DFT results

We ran r²SCAN on HSE06 geometries on a H interstitial paired with an As atom occupying a N lattice site in wurtzite GaN (charge 0, spin 1/2, about Cs symmetry, nucleus: N with 4 Ga at 1.90 to 1.96 Å, 1.96 Å from the atom with the most spin, mean of 2 alike) (remark: this charge is never the stable one; the sign means little, as η is near 1) and found that its e²Qq/h (¹⁴N) is 0.85 MHz.